According to a collision-limit estimate on ωB97M-V//PBE0-D3(BJ), the gas-phase reaction ReCp(vtms)(CO)2 → ReCp(CO)2 + SiMe3(vinyl) (vtms: vinyltrimethylsilane) (remark: not checked against measurements) has a log10 of an upper bound on the high-pressure rate constant in s⁻¹ at 200 °C of -4.6, a log10 of an upper bound on the high-pressure rate constant in s⁻¹ at 300 °C of -0.2 and a log10 of an upper bound on the high-pressure rate constant in s⁻¹ at 400 °C of 2.8.

At the RPBE//rev-vdW-DF2 level, P adlayer on the mixed Co/Si-terminated CoSi2(110) surface (1.21 nm² cell) (remark: not checked against measurements; the surface itself rearranges) shows an E_f per adsorbate at 16.5 nm⁻² (average, referenced to PH3(g) and H2(g)) of -0.04 eV.